{"formula": "In23C40F37", "sg": "P1", "xc": "r²SCAN+rVV10", "cell volume per atom [A^3/atom]": 14.5}
{"formula": "NiInAlO4", "sg": "P2221, no. 17", "xc": "r²SCAN+U", "cell volume per atom [A^3/atom]": 11.0}